DFT results

| Formula | Case | Theory | Remark | Change in E_ads with respect to the pristine surface (positive = less strongly bound) [eV] |
|---|---|---|---|---|
| OH on Mo(110) in the presence of preadsorbed Cp (2.3 × 10¹⁴ cm⁻²) | 1.75 nm² cell | optB88-vdW//rev-vdW-DF2 | the same calculation in rev-vdW-DF2 missed its lab check on clean surfaces; the clean surface's cell may differ in width | 0.11 |
| RuO4 adsorbed on Ru(0001) precovered with 11.8 H per nm² | 1.02 nm² cell | r2SCAN+rVV10//rev-vdW-DF2 | the same calculation in rev-vdW-DF2 missed its lab check on clean surfaces; it may split as it lands; an adsorbed state may be short-lived; a ligand has nearly left the adsorbed molecule | 1.32 |